Simulation summary

With DFT (LDA), we obtain for monoclinic Al3PAsSb (Cm, No. 8) (remark: doubtful) a hole mass (harmonic mean over directions) of 0.412 m_e.